Within ωB97M-V//ωB97X-D3(BJ), vapor-phase SiCl2 insertion into a bond of SiCl(CH3)3 producing CH3Si(CH3)2SiCl3 is found to have a 298 K reaction enthalpy of -119.7 kJ mol⁻¹, a Gibbs free energy of reaction at 100 °C and 1 bar of -55.0 kJ mol⁻¹, a Gibbs free energy of reaction at 200 °C and 1 bar of -36.6 kJ mol⁻¹, a Gibbs free energy of reaction at 300 °C and 1 bar of -18.3 kJ mol⁻¹ and a Gibbs free energy of reaction at 400 °C and 1 bar of 0.1 kJ mol⁻¹.
Within ωB97M(2)//PBE0-D3(BJ), the gas-phase reaction Al(N(CH3)2)2(CH3O) → Al(N(CH3)2)2 + CH3O (remark: not checked against measurements) is found to have a ΔH_298K of reaction of 477.1 kJ mol⁻¹.
the gas-phase reaction ZnI2 + HF → ZnFI + HI was studied in ωB97M(2)//PBE0-D3(BJ) (remark: not checked against measurements), where its ΔH_298K for the reaction equals 84.5 kJ mol⁻¹.
Within r2SCAN+rVV10//PBE0-D3(BJ), the gas-phase reaction WOCl4 → WCl4 + O (remark: not checked against measurements) is found to have a ΔH_298K of reaction of 611.4 kJ mol⁻¹.
Within ωB97M-V//PBE0-D3(BJ), the gas-phase reaction SiH4 → SiH3 + H (remark: not checked against measurements) is found to have a ΔH_298K of reaction of 386.8 kJ mol⁻¹.
Within r2SCAN-D4//ωB97X-D3(BJ), the gas-phase formation of Nb(OOH)Cl4 and HCl from NbCl5 and H2O2 by protonolysis (remark: the same calculation in ωB97M-V missed its lab check on transition metals' reaction enthalpies) is found to have a 298 K reaction enthalpy of -33.3 kJ mol⁻¹.
the gas-phase reaction Ti(C6H6)2 → Ti(C6H6) + C6H6 was studied in RPBE//PBE0-D3(BJ) (remark: not checked against measurements; a ground state's spin is unsure), where its ΔH_298K of reaction equals 250.6 kJ mol⁻¹.
Within PW6B95-D3(BJ)//ωB97X-D3(BJ), the gas-phase protolysis Al(CH3)2Cl + H2O2 → Al(CH3)2(OOH) + HCl is found to have a 298 K reaction enthalpy of 16.9 kJ mol⁻¹.
the gas-phase reaction SbH2Et → SbH + C2H6 was studied in ωB97M(2)//PBE0-D3(BJ) (remark: not checked against measurements), where its ΔH_298K for the reaction equals 66.8 kJ mol⁻¹.
Within ωB97M-V//PBE0-D3(BJ), the gas-phase reaction Ba(hfac)2 + H2O → Ba(OH)(hfac) + Hhfac (hfac: hexafluoroacetylacetonato) (remark: not checked against measurements) is found to have a ΔH_298K for the reaction of 134.8 kJ mol⁻¹, a reaction Gibbs energy, Δ_rG, at T = 298 K and p = 1 bar of 120 kJ mol⁻¹, a reaction Gibbs energy, Δ_rG, at T = 500 K and p = 1 bar of 108 kJ mol⁻¹ and a reaction Gibbs energy, Δ_rG, at T = 700 K and p = 1 bar of 95 kJ mol⁻¹.
the gas-phase reaction cyclo[C(CO)CHCHCHCH] → cyclo[CCHCHCHCH] + CO was studied in RPBE//PBE0-D3(BJ) (remark: not checked against measurements), where its ΔH_298K of reaction equals 328.9 kJ mol⁻¹.
Within r2SCAN+rVV10//PBE0-D3(BJ), the gas-phase reaction CH3CH(OH)CH2NCH2 → CH2CHCH2NCH2 + H2O (remark: not checked against measurements) is found to have a ΔH_298K of reaction of 79.2 kJ mol⁻¹.
the gas-phase reaction GaEt3 + H2S → GaEt2(SH) + C2H6 was studied in ωB97M-V//PBE0-D3(BJ) (remark: not checked against measurements), where its ΔH_298K for the reaction equals -121.8 kJ mol⁻¹, its reaction Gibbs energy, Δ_rG, at T = 298 K and p = 1 bar equals -121 kJ mol⁻¹, its reaction Gibbs energy, Δ_rG, at T = 500 K and p = 1 bar equals -121 kJ mol⁻¹ and its reaction Gibbs energy, Δ_rG, at T = 700 K and p = 1 bar equals -122 kJ mol⁻¹.
Within RPBE//PBE0-D3(BJ), the gas-phase reaction CH2CCH2 → CH2CCH + H is found to have a ΔH_298K of reaction of 361.1 kJ mol⁻¹.
the gas-phase formation of ZnClI and HCl from ZnCl2 and HI by protonolysis was studied in PW6B95-D3(BJ)//ωB97X-D3(BJ), where its 298 K reaction enthalpy equals -25.2 kJ mol⁻¹.
Within ωB97M-V//PBE0-D3(BJ), the gas-phase reaction Te(SiMe3)2 + NH3 → Te(SiMe3)(NH2) + SiHMe3 (remark: not checked against measurements) is found to have a ΔH_298K for the reaction of 133.3 kJ mol⁻¹, a reaction Gibbs energy, Δ_rG, at T = 298 K and p = 1 bar of 125 kJ mol⁻¹, a reaction Gibbs energy, Δ_rG, at T = 500 K and p = 1 bar of 118 kJ mol⁻¹ and a reaction Gibbs energy, Δ_rG, at T = 700 K and p = 1 bar of 111 kJ mol⁻¹.